DFT results

We ran r²SCAN on an O atom (bonded to 2 Ga and 1 Zn; 3.11 Å from the defect) at interstitial H (charge +1; as a hydroxyl; nearest metals Ga at 2.4 Å, Zn at 2.5 Å, Zn at 2.7 Å, Zn at 2.7 Å and Zn at 3.2 Å) in a-InGaZnO4 at a low density of 4.75 g/cm³ (remark: not checked against measurements; a learned potential made the glass; without the cell's charged background, about 0.2 eV higher per unit of positive charge; with the core hole its sign may differ) and found that its O 1s XPS binding energy shift (initial-state approximation) referenced to the mean of all O sites in the defect-free film is 0.70 eV and its initial-state oxygen 1s core-electron binding energy minus that of the same atom without the defect is 0.61 eV.